Q: What does DFT (r2SCAN) give for B11 TiAu?
A: The principal EFG component V_zz at the Au site is -19.9 ×10²¹ V/m² and the Au quadrupolar asymmetry parameter η_Q is 0.00.

Q: What does hybrid DFT (HSE06) give for RbMn4S8 (#166)?
A: The calculated band gap is 0.23 eV.

Q: What does r²SCAN+rVV10 and r²SCAN give for Ga2Te5 (Cmc21)?
A: The hole-polaron mass m_pol is 0.69 m0.

Q: What does DFT (r2SCAN) give for SrPd2GeSb (#129)?
A: The shear modulus is 24.3 GPa and the elastic anisotropy index Aᵁ is 0.63.

Task: estimate the DFT (r2SCAN) result for CoPd12Cu3 (#123).
Answer: average partial charge on cobalt by Bader partitioning 0.62 e, average partial charge on palladium by Bader partitioning -0.13 e and average partial charge on copper by Bader partitioning 0.31 e

Q: What does DFT (r2SCAN) give for BaHg2F8 (#97)?
A: The principal EFG component V_zz at the Hg site is 22.6 ×10²¹ V/m² and the Hg quadrupolar asymmetry parameter η_Q is 0.41.

Task: estimate the r²SCAN+rVV10 shifted to the HSE06 gap result for KMgSbTe3 (P21/m).
Answer: direct absorption coefficient at 589 nm 15 per μm

Q: What does GW (G0W0 from r²SCAN) give for Cu2MgO4 (#57)?
A: The calculated min. direct gap is 1.63 eV, the calculated band gap including spin-orbit coupling is 1.51 eV and the calculated smallest same-k valence-to-conduction gap with SOC is 1.63 eV.

Q: What does r²SCAN+rVV10 give for InPSe3S (#1)?
A: The root mean square displacement (RMSD) of Se along the crystallographic a axis at 298 K is 0.115 angstrom, the √⟨u_b²⟩ of Se at 298 K is 0.128 angstrom, the root-mean-square displacement of selenium along the c axis at 298 K is 0.137 angstrom, the root mean square displacement (RMSD) of S along the crystallographic a axis at 298 K is 0.134 angstrom, the √⟨u_b²⟩ of S at 298 K is 0.110 angstrom and the root-mean-square displacement of sulfur along the c axis at 298 K is 0.108 angstrom.

Q: What does HSE06 with spin–orbit coupling give for Sr3Mo2N6 (#44)?
A: The undoped electrical conductivity over relaxation time at 900 K is 5.6e-05 ×10¹⁸ per Ω m s.

Task: estimate the DFT (r2SCAN) result for the 193Ir Mössbauer spectrum of Ba8IrPdAu2 (P2/m).
Answer: quadrupolar splitting for Ir -0.76 mm/s, principal EFG component V_zz at the Ir site -4.87 ×10²¹ V/m² and Ir quadrupolar asymmetry parameter η_Q 0.30

Q: What does DFT (r2SCAN) give for a neutral titanium monovacancy (VTi) in Ti3Pd5 (#123) (Wyck. 2h, x/a = 0.5, y/b = 0.5, z/c = 0.36, Ti-rich chemical potentials) (remark: ends as Pd on Ti's site beside a vacancy of Pd)?
A: The formation enthalpy is 1.75 eV.